Simulation summary

Calculations on WMoSe4 (No. 187) (-2.25% uniaxial strain along [0001]) with optB88-vdW (remark: without LO-TO splitting) yield a highest zone-center phonon of 335 cm-1.
Measurements on unstrained Al2S3 (P61) find a band gap of 4.1 eV. Calculations on Al2S3 (Cc) (on the lattice of Ga2S3) with PBE yield a computed band gap of 2.84 eV.
With PW91, we obtain for rhombohedral Bi (R-3m) (at 3 GPa) (remark: doubtful) a resistivity times mean free path, ρλ (along c) of 106.3 10⁻¹⁶ Ω m².
Calculations on beta1-Cu3Al (No. 225) with PBEsol yield a volume of 12.0 Å³/atom.
Calculations on cubic Ca3PCl3 with PBEsol+D3(BJ) yield a computed smallest direct gap of 1.770 eV.
Calculations on BaLi2S2 (P-3m1) with PBEsol yield an elastic constant C33 of 89.70 GPa, an elastic constant C44 of 31.85 GPa, a Poisson's ratio (Hill average) of 0.234, a longitudinal speed of sound in a polycrystal of 4.921 km/s, a transverse speed of sound in a polycrystal of 2.901 km/s and an elastic Debye temperature of 340.1 K.
Calculations on Co4Al3Si (No. 146) with PBE yield a magnetic moment of 0.20 μB/atom.
With r2SCAN, we obtain for Ca3Ag3AsP2 (No. 190) a volume of 20.4 Å³/atom.
With PET-OMat-S (machine-learned potential), we obtain for Fe2Co2BC (No. 6) (+1.5% uniaxial strain along [100]) an energy relative to the unstrained cell of 1.122 meV/atom and a uniaxial stress, positive in tension of 2.570 GPa.
With r2SCAN, we obtain for ZnIn2Se2Te2 (No. 5) a hole mass (harmonic mean over directions) of 0.214 m_e.
With PBE, we obtain for TiVO4 (I-4m2) (-3.6% uniaxial strain along [001]) a computed band gap of 0.00 eV.
Calculations on Ti2WGe6 (C222) (+3% biaxial strain in the (001) plane, other dimensions held) with MACE-MPA-0 (machine-learned potential) yield an energy relative to the unstrained cell of 26.29 meV/atom and a mean in-plane stress, positive in tension of 8.358 GPa.